Computed values

BaSrMg4Ti4O14 (space group Cm, No. 8)
functional: AM05
remark: doubtful: it includes the strain energy of another functional's geometry
energy of mixing ΔE_mix (reference states: SrMg2Ti2O7 and BaMg2Ti2O7, both in space group Cm): 1.251 meV atom⁻¹